First-principles data

According to learned potential, on a structure that it relaxed and DFT didn't, Rh6Ge4Bi (10-10) (P-6m2, No. 187) has an adsorption energy of atomic oxygen with the structure optimized and evaluated by a machine-learning potential of 1.02 eV and a difference in adsorption energies E_ad(N) − E_ad(O) predicted by an ML potential on its own relaxed structures of 0.12 eV.